According to BEEF-vdW, a Na-on-Ca substitution (Na(Ca)) (20-fold site) in Ca3Pd2Au7 (space group C2/m) (1/9 substitution) has a density of states N(E) averaged over approximately EF ± 0.4 eV of 0.370 states/eV per atom.
According to r²SCAN, pentatungsten trisilicide (W5Si3) (space group C2/c) has a density of states N(E) averaged over approximately EF ± 0.4 eV of 0.558 states/eV per atom.